formula & symmetry & system & method & result \\
\hline
AgCdBi & C2/m & on the lattice of AgZnBi & HSE06 & density of states within about 0.2 eV of the Fermi level 0.222 states/eV per atom \\
WO$_2$ & Fm-3m & -0.5% equibiaxial strain in (001) & r2SCAN & density of states within about 0.2 eV of the Fermi level 1.500 states/eV per atom; mean Fermi velocity 1.887 10⁵ m/s; Drude plasma energy (mean over directions) 4.348 eV; Drude plasma energy (in the basal plane) 4.294 eV; Drude plasma energy (along c) 4.454 eV; resistivity times mean free path, ρλ (mean over directions) 5.679 10⁻¹⁶ Ω m² \\